SiB2CS2 (P3m1) by diffusion Monte Carlo on cohesion (with LDA's fixed nodes, against r2SCAN+rVV10) => ΔE_coh (DMC − DFT) -0.14 eV atom⁻¹
NiMnTiHfSi2 (P2_1/m) by optB88-vdW => max. atomic moment 1.65 μB, saturation magnetic polarisation Js 0.00 T, spin polarization ratio at the Fermi energy (absolute value) 0.00 %, magnetic energy difference ΔE = E_other − EFM (lowest-energy other order) -26 meV per magnetic atom
Tc4Ti4Sr7BaO24 (P4/mmm) by r2SCAN meta-GGA => formation energy per atom -2.94 eV atom⁻¹
K3OsNb2O12B2 (Amm2) by HSE06 hybrid DFT => calculated smallest direct band-gap energy Eg,dir 2.50 eV
SrCuF6 (P-1) by r2SCAN meta-GGA => compression modulus 53 GPa
Be4Ba4Si19 (R3c) by r2SCAN meta-GGA => formation energy per atom -0.20 eV atom⁻¹
Na2MnNb2O5 (R3m) by r2SCAN+U => compression modulus 150 GPa
Re2MoNaO6 (P1) by r2SCAN meta-GGA => formation energy per atom -1.79 eV atom⁻¹